DFT results

Within MACE-MPA-0 (machine-learned potential), rhombohedral In₅P₂AsSb₂ (space group R3m) is found to have a formation energy per atom of -0.1 eV atom⁻¹.
Within DFT (LDA), tetragonal Zn₂Ag₂Eu (space group I4/mmm) is found to have a magnetic moment of 1.4 Bohr magnetons per atom.